Calculated properties

We ran r2SCAN on a C_P-C_P pair in indium phosphide (InP) (energetically preferred configuration in each charge state) and found that its Ω_rel for q = +2 with EF at the valence-band maximum is -5.0 Å³, its relaxation volume of the defect with charge +2, electron chemical potential at the CBM is 22.4 Å³, its strain derivative of the defect formation energy, dE_f/dε, for biaxial tension in the (001) plane, q = +2, EF at the VBM is 19 meV/%, its strain sensitivity of the defect formation energy under [110] uniaxial tensile stress, signed minimum over orientations (q = +2, Fermi level at VBM) is -5 meV/% and its max. dE_f/dε over orientations (uniaxial stress ∥ [110], tensile ε > 0, q = +2, EF = E_VBM) is 25 meV/%.
We ran HSEsol on a V_Al-C_Al pair in α-Al2O3 (R-3c) (energetically preferred configuration in each charge state) (remark: not checked against measurements) and found that its Ω_rel for q = -1 with EF at the valence-band maximum is 4.8 Å³ and its relaxation volume of the defect with charge -1, electron chemical potential at the CBM is -3.1 Å³.
When a Ga_Si-Cl_C pair in 4H-SiC (P63mc) (energetically preferred configuration in each charge state) is calculated with DD-r2SCAN (remark: not checked against measurements), the Ω_rel for q = +2 with EF at the valence-band maximum is 13.3 Å³, the relaxation volume of the defect with charge +2, electron chemical potential at the CBM is 14.3 Å³, the strain derivative of the defect formation energy, dE_f/dε, for biaxial tension in the (001) plane, q = +2, EF at the VBM is -424 meV/%, the strain sensitivity of the defect formation energy under [100] uniaxial tensile stress, signed minimum over orientations (q = +2, Fermi level at VBM) is -189 meV/% and the max. dE_f/dε over orientations (uniaxial stress ∥ [100], tensile ε > 0, q = +2, EF = E_VBM) is -159 meV/%.
When a V_Si-Sb_Si pair in Si (energetically preferred configuration in each charge state) is calculated with r2SCAN (remark: the spin is unsure), the Ω_rel for q = -1 with EF at the valence-band maximum is -10.9 Å³, the relaxation volume of the defect with charge -1, electron chemical potential at the CBM is -8.1 Å³, the strain derivative of the defect formation energy, dE_f/dε, for biaxial tension in the (001) plane, q = -1, EF at the VBM is 84 meV/%, the strain sensitivity of the defect formation energy under [110] uniaxial tensile stress, signed minimum over orientations (q = -1, Fermi level at VBM) is -41 meV/% and the max. dE_f/dε over orientations (uniaxial stress ∥ [110], tensile ε > 0, q = -1, EF = E_VBM) is 119 meV/%.
We ran r2SCAN on a S_O-N_O pair in zinc oxide (ZnO) (energetically preferred configuration in each charge state) (remark: not checked against measurements) and found that its V_rel (q = 0) is 12.1 Å³, its rate of change of formation energy with (001) in-plane biaxial tensile strain at charge 0 is -127 meV/%, its strain derivative of the defect formation energy for uniaxial stress along [100] (tensile strain positive), charge state 0, minimum over defect orientations is -42 meV/% and its strain derivative of the defect formation energy for uniaxial stress along [100] (tensile strain positive), charge state 0, maximum over defect orientations is -29 meV/%.
When a Ta_Zr-Ge_Zr pair in monoclinic ZrO2 (energetically preferred configuration in each charge state) is calculated with DD-r2SCAN (remark: not checked against measurements), the Ω_rel for q = +1 with EF at the valence-band maximum is -8.5 Å³, the relaxation volume of the defect with charge +1, electron chemical potential at the CBM is -8.2 Å³, the strain derivative of the defect formation energy, dE_f/dε, for biaxial tension in the (001) plane, q = +1, EF at the VBM is 328 meV/% and the strain coefficient of the formation energy for uniaxial stress along [100], tension positive, charge state q = +1, EF = VBM is 96 meV/%.
When a Cu_i-Ba_Hf pair in m-HfO2 (energetically preferred configuration in each charge state) is calculated with r2SCAN (remark: not checked against measurements), the V_rel (q = 0) is 26.9 Å³.
When a H_i-Ag_Zn pair in cubic ZnS (energetically preferred configuration in each charge state) is calculated with HSE06 (remark: not checked against measurements), the V_rel (q = 0) is 16.0 Å³, the rate of change of formation energy with (001) in-plane biaxial tensile strain at charge 0 is -62 meV/%, the strain derivative of the defect formation energy for uniaxial stress along [110] (tensile strain positive), charge state 0, minimum over defect orientations is -34 meV/% and the strain derivative of the defect formation energy for uniaxial stress along [110] (tensile strain positive), charge state 0, maximum over defect orientations is -29 meV/%.
We ran r2SCAN on a Ti_In-N_O pair in bixbyite In2O3 (energetically preferred configuration in each charge state) (remark: not checked against measurements) and found that its Ω_rel for q = +2 with EF at the valence-band maximum is -2.4 Å³, its relaxation volume of the defect with charge +2, electron chemical potential at the CBM is 8.4 Å³, its biaxial strain coefficient of the defect formation energy ((001) plane, tensile positive), lowest value over all orientations, charge state +2, Fermi energy at the valence-band edge is -17 meV/%, its maximum dE_f/dε over defect orientations for biaxial tensile strain in the (001) plane, q = +2, EF at the VBM is 75 meV/%, its strain sensitivity of the defect formation energy under [110] uniaxial tensile stress, signed minimum over orientations (q = +2, Fermi level at VBM) is -20 meV/% and its max. dE_f/dε over orientations (uniaxial stress ∥ [110], tensile ε > 0, q = +2, EF = E_VBM) is 44 meV/%.
We ran DD-r2SCAN on a Zn_Ga-Ge_Ga pair in gallium nitride (GaN) (energetically preferred configuration in each charge state) (remark: not checked against measurements) and found that its V_rel (q = 0) is 0.4 Å³, its rate of change of formation energy with (001) in-plane biaxial tensile strain at charge 0 is -10 meV/%, its strain derivative of the defect formation energy for uniaxial stress along [100] (tensile strain positive), charge state 0, minimum over defect orientations is -8 meV/% and its strain derivative of the defect formation energy for uniaxial stress along [100] (tensile strain positive), charge state 0, maximum over defect orientations is -1 meV/%.
When a V_O-Ge_Si pair in low quartz (SiO2) (energetically preferred configuration in each charge state) is calculated with HSE06 (remark: not checked against measurements), the V_rel (q = 0) is -8.9 Å³, the rate of change of formation energy with (001) in-plane biaxial tensile strain at charge 0 is 33 meV/%, the strain derivative of the defect formation energy for uniaxial stress along [100] (tensile strain positive), charge state 0, minimum over defect orientations is 2 meV/% and the strain derivative of the defect formation energy for uniaxial stress along [100] (tensile strain positive), charge state 0, maximum over defect orientations is 41 meV/%.